{"formula": "Sr2SbI", "sg": "R-3m", "xc": "r2SCAN+rVV10", "static permittivity": 10.9}
{"formula": "cubic Cs3GaF6 (cesium gallium fluoride)", "sg": "Fm-3m, No. 225", "xc": "r2SCAN", "remark": "without LO-TO splitting", "top optical phonon [cm⁻¹]": 537}
{"formula": "hexagonal KGaSi (potassium gallium silicide)", "sg": "P63/mmc, No. 194", "xc": "r2SCAN+rVV10", "bulk modulus [GPa]": 38}
{"formula": "tetragonal Ta4NiSi (tantalum nickel silicide)", "sg": "P4/mcc, No. 124", "xc": "r2SCAN", "volume [Å³ per atom]": 15.8}